## Re segregant at the Σ3 (112)[1-10] STGB in bcc Mo, Γ = 1/0.73 atoms/nm²
r2SCAN results
remark: only its sign was checked against measurements
Rice-Wang change in the work of separation per solute atom (negative if embrittling) (solute at its most stable site on either fracture surface): 0.08 eV
change in the work of separation per area (solute at its most stable site on either fracture surface): 0.02 J/m²

## IrCl(CO)3 adsorbed on Si-terminated IrSi(011) (axes b < a < c)
r²SCAN+rVV10//rev-vdW-DF2 results
remark: the same calculation in rev-vdW-DF2 missed its lab check; some starts fell apart, so it may be short-lived
adsorption energy (negative if bound): -3.44 eV
formation energy (against Ir(s), CH4(g), H2O(g), HCl(g) and H2(g)): 3.75 eV

## the aqueous oxidation of the Si-Si bond of SiH(SiH3)2-SiH3 (a cluster model of silicon) by H2O2 with F⁻, 3 further explicit waters, etchant at 1 mol/L, its parts already together, multistep oxidation
LC-ωPBE-D3(BJ)/SMD//B3LYP-D4 results
remark: this method missed its lab check; the change with temperature is unreliable
log10 of the Eyring rate per bond in s⁻¹ (80 °C, 1 mol/L of preassociated etchant): -8.6

## slab model of the tetragonal ZrO2 (001) surface (P42/nmc, free-standing, 2 cation layers), indexing cell 3.6 Å × 3.6 Å × 5.2 Å, H2O uptake of 2 per 26 Å² per side
r²SCAN+rVV10 results
remark: not checked against measurements; the film left that phase as it relaxed, and what it became depends on the search
mean cation Bader charge in cation layer 1 (counted from the surface, mean of both faces): 2.71 e

## adatom-bearing Cu(111), reaction Cu* + Hacac(g) → Cu(acac)(g) + 0.5 H2(g) at the added Cu atom (originally bonded to 3 Cu), periodic surface cell, 1.37 nm² in area
rev-vdW-DF2//r²SCAN+rVV10 results
remark: not checked against measurements
overall reaction energy per atom removed: 1.41 eV

## gaseous MgCp2, name: bis(cyclopentadienyl)magnesium
r²SCAN-D4//ωB97X-D3(BJ) results
remark: not checked against measurements
vertical ionization energy: 7.77 eV
adiabatic ionization energy: 7.68 eV

## cubic diamond (carbon), Mg_C, charge +1, spin 3/2, about Td symmetry, nucleus: C with 4 C at 1.52 to 1.55 Å, 2.31 Å from the atom with the most spin, mean of 12 alike
PBEsol on HSE06 geometries results
isotropic ¹³C hyperfine coupling a: 7.74 MHz
axial ¹³C hyperfine coupling b (A∥ = a + 2b): 1.84 MHz
net spin on the atom (in its Voronoi cell): 0.041 electrons

## otherwise H-terminated Si(001)-(2×1), reaction PH2C(CH3)3(g) → PHC(CH3)3* + H* (dissociative adsorption) at the two atoms of one dimer (bare Si and bare Si), slab model with a 2.36 nm² lateral cell
HSE06-D3(BJ)//r²SCAN+rVV10 results
remark: not checked against measurements
adsorption energy before reaction (negative if bound): -1.83 eV
reaction energy (from the separated reactants to the product): -2.73 eV